{"compound": "scission of surface-bound CCC(C)O into surface-bound CCO and C2 on Mo(321)", "method": "rev-vdW-DF2", "remark": "not checked against measurements", "reaction energy with each species adsorbed separately [eV]": -0.47}
{"compound": "surface step CH₃C(O)₂CHC(CH)O* + O* → CH₃C(O)₂CC(CH)O* + OH* on the (101̄5) face of ruthenium", "method": "r²SCAN+rVV10//rev-vdW-DF2", "remark": "not checked against measurements", "reaction energy with each species adsorbed separately [eV]": 0.07}